{"formula": "siliceous ferrierite (silica)", "sg": "Immm", "xc": "r²SCAN+rVV10, with faces that a learned potential relaxed and DFT didn't", "formation energy of a 5 nm nanoparticle from MLIP-relaxed slabs (no DFT relaxation) [eV/atom]": -2.760}
{"formula": "Ni3NaO6", "sg": "C2/m", "xc": "r²SCAN+U, with faces that a learned potential relaxed and DFT didn't", "formation energy of a 5 nm nanoparticle from MLIP-relaxed slabs (no DFT relaxation) [eV/atom]": -0.950}
{"formula": "KZr8Ge8Sb4Te4", "sg": "Cmmm", "xc": "r²SCAN+rVV10, with faces that a learned potential relaxed and DFT didn't", "formation energy of a 5 nm nanoparticle from MLIP-relaxed slabs (no DFT relaxation) [eV/atom]": -0.670}
{"formula": "Co2Ni2N", "sg": "Pmma", "xc": "r²SCAN, with faces that a learned potential relaxed and DFT didn't", "formation energy of a 5 nm nanoparticle from MLIP-relaxed slabs (no DFT relaxation) [eV/atom]": 0.227}
{"formula": "Ti2AlO5F", "sg": "I4/m", "xc": "r²SCAN, with faces that a learned potential relaxed and DFT didn't", "formation energy of a 5 nm nanoparticle from MLIP-relaxed slabs (no DFT relaxation) [eV/atom]": -3.270}
{"formula": "WBi4Ca4O13", "sg": "P4/m", "xc": "r²SCAN+rVV10, with faces that a learned potential relaxed and DFT didn't", "formation energy of a 5 nm nanoparticle from MLIP-relaxed slabs (no DFT relaxation) [eV/atom]": -2.140}
{"formula": "CuLi2SbSe4", "sg": "I-42m", "xc": "r²SCAN+rVV10, with faces that a learned potential relaxed and DFT didn't", "formation energy of a 5 nm nanoparticle from MLIP-relaxed slabs (no DFT relaxation) [eV/atom]": -0.558}
{"formula": "PdTe2", "sg": "P-3m1", "xc": "rev-vdW-DF2, with faces that a learned potential relaxed and DFT didn't", "formation energy of a 5 nm nanoparticle from MLIP-relaxed slabs (no DFT relaxation) [eV/atom]": -0.215}
{"formula": "Bi4Y5K2Se2", "sg": "R-3m", "xc": "r²SCAN+rVV10, with faces that a learned potential relaxed and DFT didn't", "formation energy of a 5 nm nanoparticle from MLIP-relaxed slabs (no DFT relaxation) [eV/atom]": -1.184}
{"formula": "Al2Te3O9", "sg": "P63/m", "case": "face: (0 0 1)", "xc": "r²SCAN, with faces that a learned potential relaxed and DFT didn't", "formation energy of a 5 nm nanoparticle from MLIP-relaxed slabs (no DFT relaxation) [eV/atom]": -1.803}
{"formula": "CrAl3O6", "sg": "P21/m", "xc": "r²SCAN+U, with faces that a learned potential relaxed and DFT didn't", "formation energy of a 5 nm nanoparticle from MLIP-relaxed slabs (no DFT relaxation) [eV/atom]": -3.007}
{"formula": "GaLiGe3P4", "sg": "P21/m", "xc": "r²SCAN, with faces that a learned potential relaxed and DFT didn't", "formation energy of a 5 nm nanoparticle from MLIP-relaxed slabs (no DFT relaxation) [eV/atom]": -0.129}
{"formula": "Cu2Ca3O4Cl2", "sg": "I4/mmm", "xc": "r²SCAN+rVV10, with faces that a learned potential relaxed and DFT didn't", "formation energy of a 5 nm nanoparticle from MLIP-relaxed slabs (no DFT relaxation) [eV/atom]": -2.214}
{"formula": "Fe3Ni3Tl2Te6", "sg": "P-6", "xc": "r²SCAN, with faces that a learned potential relaxed and DFT didn't", "formation energy of a 5 nm nanoparticle from MLIP-relaxed slabs (no DFT relaxation) [eV/atom]": -0.092}
{"formula": "Mg3HgTe4", "sg": "P-43m", "xc": "r²SCAN+rVV10, with faces that a learned potential relaxed and DFT didn't", "formation energy of a 5 nm nanoparticle from MLIP-relaxed slabs (no DFT relaxation) [eV/atom]": -0.687}
{"formula": "AlZr2Ge2Sb", "sg": "Cmcm", "xc": "r²SCAN, with faces that a learned potential relaxed and DFT didn't", "formation energy of a 5 nm nanoparticle from MLIP-relaxed slabs (no DFT relaxation) [eV/atom]": -0.376}